{"compound": "Pd-Ag-Zn-Al compound PdAgZnAl", "space_group": "F4̄3m", "method": "BEEF-vdW", "density of states within about 0.4 eV of the Fermi level [states/eV per atom]": 0.276}
{"compound": "Sr3Ta2TiO9", "space_group": "P-3m1", "system": "-2.4% uniaxial strain along [11-20]", "method": "r²SCAN", "density of states within about 0.4 eV of the Fermi level [states/eV per atom]": 0.227, "energy relative to the unstrained cell [meV/atom]": 5.577, "uniaxial stress, positive in tension [GPa]": -5.876}
{"compound": "manganese iridium oxide (MnIrO₄)", "space_group": "Pmc2₁", "method": "MS-B86bl", "remark": "doubtful", "density of states within about 0.4 eV of the Fermi level [states/eV per atom]": 0.434, "largest spin moment on one atom [μB]": 2.986}
{"compound": "tetragonal strontium molybdate(IV)", "method": "r²SCAN", "density of states within about 0.4 eV of the Fermi level [states/eV per atom]": 0.384}
{"compound": "La₂Fe₂SiGe₃", "space_group": "P1̄", "method": "r²SCAN", "density of states within about 0.4 eV of the Fermi level [states/eV per atom]": 0.548, "energy relative to the Pm order [meV/atom]": 68.02}
{"compound": "ZrCoSi", "space_group": "Pnma", "system": "+1.2% biaxial strain in the (010) plane", "method": "r²SCAN", "density of states within about 0.4 eV of the Fermi level [states/eV per atom]": 0.660, "energy relative to the unstrained cell [meV/atom]": 4.064, "mean in-plane stress, positive in tension [GPa]": 3.622}
{"compound": "Pd-Cu-Ag-Sn compound Pd₄CuAgSn₂", "space_group": "P4/nmm", "system": "at 8 GPa", "method": "r²SCAN", "density of states within about 0.4 eV of the Fermi level [states/eV per atom]": 0.362}
{"compound": "Nb-Pb compound Nb₁₀Pb₇", "space_group": "P3̄1m", "system": "under biaxial strain of -1.6% in the (0001) plane", "method": "r²SCAN-L", "density of states within about 0.4 eV of the Fermi level [states/eV per atom]": 0.664}
{"compound": "Pd-Ni compound PdNi₃", "space_group": "Imm2", "system": "ferromagnetic configuration", "method": "DFT-LDA", "density of states within about 0.4 eV of the Fermi level [states/eV per atom]": 1.714, "spin polarisation near the Fermi level [%]": -59.61, "largest spin moment on one atom [μB]": 0.689}
{"compound": "Ni-Ag-Sn-Bi compound Ni₃Ag₆Sn₂Bi", "space_group": "P3m1", "method": "GGA-PBEsol", "density of states within about 0.4 eV of the Fermi level [states/eV per atom]": 0.424}
{"compound": "titanium indium arsenide (Ti₄InAs₃)", "space_group": "P6₃/mmc", "method": "WC", "density of states within about 0.4 eV of the Fermi level [states/eV per atom]": 0.667}
{"compound": "Ti₈SnGeN₄O₂", "space_group": "Imm2", "system": "-3.6% biaxial strain in (001), no Poisson relaxation", "method": "GGA-PBEsol", "density of states within about 0.4 eV of the Fermi level [states/eV per atom]": 0.464, "energy relative to the unstrained cell [meV/atom]": 48.88, "mean in-plane stress, positive in tension [GPa]": -20.84}
{"compound": "zirconium bismuth antimonide (Zr₃Bi₂Sb)", "space_group": "Cmcm", "method": "GGA-PBEsol", "density of states within about 0.4 eV of the Fermi level [states/eV per atom]": 0.612}
{"compound": "chromium iron cobalt nitride (Cr₂FeCo₉N₃)", "space_group": "P3̄m1", "method": "MS-B86bl", "density of states within about 0.4 eV of the Fermi level [states/eV per atom]": 0.592, "spin polarisation near the Fermi level [%]": 8.94, "largest spin moment on one atom [μB]": 3.307}
{"compound": "Sc₂ZrNiCu₂Ga₃", "space_group": "Imm2", "method": "HISS", "density of states within about 0.4 eV of the Fermi level [states/eV per atom]": 0.308}
{"compound": "HfZrTiVS₈", "space_group": "P2/m", "system": "same cell size and shape as HfZrTiSnS₈", "method": "r²SCAN+rVV10", "density of states within about 0.4 eV of the Fermi level [states/eV per atom]": 0.265, "spin polarisation near the Fermi level [%]": 69.65, "largest spin moment on one atom [μB]": 1.306}
{"compound": "zirconium niobium tungsten selenide (ZrNb₂WSe₈)", "space_group": "Pmm2", "system": "same cell size and shape as VNb₂WSe₈", "method": "rVV10", "density of states within about 0.4 eV of the Fermi level [states/eV per atom]": 0.594}
{"compound": "calcium indium nitride (Ca₈InN₄)", "space_group": "R3̄m", "method": "GGA-PBEsol", "remark": "doubtful: the average over energy may be far from the value at the Fermi level itself, and can even change the other way", "density of states within about 0.4 eV of the Fermi level [states/eV per atom]": 0.393}
{"compound": "Ti₆C₂O", "space_group": "P4₂/mnm", "method": "HSE", "density of states within about 0.4 eV of the Fermi level [states/eV per atom]": 0.380}
{"compound": "Fe-Pt compound FePt₅", "space_group": "P4/mmm", "system": "↑↑↓ spin order", "method": "AM05", "density of states within about 0.4 eV of the Fermi level [states/eV per atom]": 1.311, "spin polarisation near the Fermi level [%]": 1.30, "largest spin moment on one atom [μB]": 2.926, "energy relative to the parallel start [meV per Fe atom]": 91.78}
{"compound": "TiCr₂AlC₂ (chromium titanium aluminum carbide)", "space_group": "P6₃/mmc", "system": "at 5 GPa", "method": "OFR2", "density of states within about 0.4 eV of the Fermi level [states/eV per atom]": 0.553, "spin polarisation near the Fermi level [%]": 30.52, "largest spin moment on one atom [μB]": 1.084}
{"compound": "Cu4Sn2Te5S", "space_group": "Cm", "method": "GGA-PBEsol", "density of states within about 0.4 eV of the Fermi level [states/eV per atom]": 0.560}
{"compound": "Ba₃MnSb₂O₆", "space_group": "P3̄m1", "method": "HLE17", "density of states within about 0.4 eV of the Fermi level [states/eV per atom]": 0.225, "spin polarisation near the Fermi level [%]": 13.41, "largest spin moment on one atom [μB]": 4.553}
{"compound": "Hf₃TaSiGe", "space_group": "Ama2", "method": "vdW-DF3-opt2", "density of states within about 0.4 eV of the Fermi level [states/eV per atom]": 0.423}
{"compound": "calcium silver gold phosphide (Ca₂Ag₇AuP₄)", "space_group": "Pm", "method": "r²SCAN", "density of states within about 0.4 eV of the Fermi level [states/eV per atom]": 0.146}
{"compound": "C₄H₂N₂S₄", "space_group": "P2₁/c", "system": "at 4.5 GPa", "method": "SG4", "density of states within about 0.4 eV of the Fermi level [states/eV per atom]": 0.278}
{"compound": "Mg₂Hg₂Zn₃CuS₈", "space_group": "Pm", "system": "same cell size and shape as Mg₂Hg₂Zn₃CdS₈", "method": "r²SCAN", "density of states within about 0.4 eV of the Fermi level [states/eV per atom]": 0.317}
{"compound": "PbSeS", "space_group": "P4/mbm", "method": "GGA-PBEsol", "density of states within about 0.4 eV of the Fermi level [states/eV per atom]": 0.086}
{"compound": "SrNiPdGeSi", "space_group": "Pma2", "method": "GGA-PBEsol", "density of states within about 0.4 eV of the Fermi level [states/eV per atom]": 0.531}
{"compound": "Y-Fe-Al compound YFe₂Al₂", "space_group": "I4/mmm", "system": "ferromagnetic configuration", "method": "r²SCAN-L", "density of states within about 0.4 eV of the Fermi level [states/eV per atom]": 0.896, "spin polarisation near the Fermi level [%]": -23.83, "largest spin moment on one atom [μB]": 1.378}
{"compound": "Cd₅SnSe₄Te₂", "space_group": "Pmm2", "method": "r²SCAN", "density of states within about 0.4 eV of the Fermi level [states/eV per atom]": 0.228}
{"compound": "Cr-Mg-Ga compound Cr₄MgGa", "space_group": "P4/nmm", "method": "LDA+SOC", "remark": "not the ground state", "density of states within about 0.4 eV of the Fermi level [states/eV per atom]": 1.056, "largest spin moment on one atom [μB]": 0.004}